DFT results

formula & space group & case & theory & result & experimental value \\
\hline
AlNbO4 & P-1 & - & r2SCAN & formation energy -2.99 eV atom⁻¹ & - \\
wurtzite GaAs & P63mc & +2% biaxial strain in the (10-10) plane, other dimensions held & GW (G₀W₀@PBE) & calculated bandgap 0.86 eV & unstrained GaAs (F-43m): band gap 1.4 eV (300 K) \\